Calculated properties

Task: estimate the GGA-PBEsol result for hydrogen at an interstitial site in BN in F-43m (charge +1) (remark: from a small supercell, whose images affect the defect strongly; rough, as an atom is too loosely held to be harmonic).
Answer: H–N stretching force constant for the nearest N atom 29.9 eV/Å², H–B stretching force constant for the nearest B atom 7.3 eV/Å², H–N stretching force constant for the 2nd nearest N atom 1.8 eV/Å² and radial force constant k_r between H and each of the 2nd to 3rd closest neighbouring B atoms 4.0 eV/Å²

Q: What does HSE give for hydrogen at an interstitial site in wurtzite AlN in P63mc (charge +1) (remark: rough, as an atom is too loosely held to be harmonic)?
A: The H–N stretching force constant for the nearest N atom is 41.9 eV/Å², the H–Al stretching force constant for the nearest Al atom is 2.1 eV/Å² and the k_stretch(H–Al) for the 2nd–4th closest Al atoms to H is 1.4 eV/Å².